Calculations on BaTiO3 in Cmc21 with r2SCAN yield a lowest principal piezoelectric d coefficient (E ∥ polar axis) of -38.7 pC/N, a largest squared coupling factor of the thickness-shear mode of 13.0 %, a largest thin-film transverse piezoelectric coefficient e31,f of 5.97 C/m2 and a maximum energy harvesting figure of merit e31,f²/ε of 25.4 GPa.

Calculations on ScAl14N15 in Cmc21 with r2SCAN yield a lowest principal piezoelectric d coefficient (E ∥ polar axis) of -2.9 pC/N, a largest squared coupling factor of the thickness-shear mode of 8.6 %, a largest thin-film transverse piezoelectric coefficient e31,f of 1.26 C/m2 and a maximum energy harvesting figure of merit e31,f²/ε of 16.2 GPa.